Crystal	Space group	Theory	Remark	Result
CoNi3Pt2	P3m1	PBEsol+SOC	-	magnetic moment 0.7 μB per atom
CrFe2Pd2	I4/mmm	PET-OMat-S (machine-learned potential)	without LO-TO splitting	highest-frequency Γ mode without LO–TO splitting 247 1/cm